Simulation summary

| compound | space group | case | functional | remark | result | experiment |
|---|---|---|---|---|---|---|
| WIr2Ga | P4/mmm | - | BEEF-vdW | - | density of states within about 0.2 eV of the Fermi energy 0.387 states/eV per atom; mean Fermi speed 6.504 10⁵ m/s | - |
| carborundum | Imm2 | pressure: 5 GPa | HSE06 | - | calculated electronic band gap 1.23 eV | SiC (2H, P63mc) at ambient pressure: band gap = 3.3 eV (298 K, indirect, approximate) |
| NaRhSe2 | P-3m1 | - | PBEsol | - | electron effective mass m* 0.26 mₑ | - |
| K2CdSnO4 | I-4 | - | r²SCAN+D3(BJ)-ATM | - | static εr 10.5 | - |
| In2AlSb3 | P3m1 | - | PBEsol | - | heat of formation -0.07 eV atom⁻¹ | - |
| Mg2Zn4Se5Te | P3 | - | r2SCAN | - | calculated density 4.630 g/cm^3; mean NN distance 2.492 Å; a 7.154 Å; unit cell dimension c 6.736 Å; mean separation ⟨d⟩ between selenium and its 4 closest neighbors 2.500 Å | - |
| ZrTi2MoGe2 | P4mm | - | PET-OMat-S (machine-learned potential) | - | average volume per atom 16.8 Å3/atom | - |
| B2 CoGa | - | pressure: 6 GPa | PET-OMAD-S (machine-learned potential) | - | modulus of rigidity (Hill average) 70.54 GPa; E_Hill 190.3 GPa; single-crystal elastic constant C11 248.8 GPa; single-crystal elastic constant C12 191.3 GPa; single-crystal elastic constant C44 126.5 GPa; Poisson's ratio νH in the Hill approximation 0.349 | - |
| Sr2Ga2Al2TeS7 | Cm | +2.4% uniaxial strain along [100] | PBEsol | - | strain energy per atom 1.959 meV per atom; uniaxial stress σ (positive in tension) 1.071 GPa | - |
| RbIn4I5 | I4/m | - | WC | - | calculated direct gap Eg,dir 1.696 eV | - |
| Ba3Sc4O9 | R-3 | - | GAM | doubtful | hole conductivity effective mass (directional harmonic mean) 1.641 mₑ | - |
| NaAgCdSnO4 | I-4 | - | SevenNet-l3i5 (machine-learned potential) | - | incompressibility 69 GPa | - |